{"formula": "the second transition state in the aqueous oxidation of the Al-As bond of AlCl2(H2O)-AsH2 (a cluster model of AlAs) by H2O2", "case": "3 further explicit waters, etchant at 1 mol/L, multistep oxidation; at this point: Al-O forms", "xc": "B3LYP-D4/C-PCM", "Al–As distance to the leaving group [Å]": 2.610, "magnitude of the imaginary vibrational frequency [cm^-1]": 62, "forming Al–O bond distance [Å]": 2.863, "angle between the forming bond and the leaving-group bond [deg]": 73}
{"formula": "AlAs cluster model Al(OH)₂(H₂O)-AsH₂ in the intermediate state of its Al–As bond-breaking reaction with HCl in water", "case": "3 further explicit waters, etchant at 1 mol/L, its parts already together, direct path with no adduct; at this point: with the bond whole and no new group other than water on the metal", "xc": "B3LYP-D4/C-PCM", "Al–As distance to the leaving group [Å]": 2.848}